Computed values

non-crystalline (SiO2)0.84(SrO)0.16 by r²SCAN (remark: a learned potential made the glass) -> form. energy -2.968 eV/atom